Simulation summary

r²SCAN+rVV10 with independent particles and HSE06's gap gives monoclinic Ga₄As₄H₄IBr₃ (Pm) a variation of the optical absorption onset with polarisation of 2.04 eV, an electronic contribution to the relative permittivity at the independent-particle level of 5.75, a theoretical maximum solar cell efficiency for a film 500 nm thick of 23.8 % and an optical absorption coefficient α at 589 nm of 3.59 per μm.
r²SCAN gives Ti2AlO (P63/mmc) a formation energy of -1.6 eV per atom.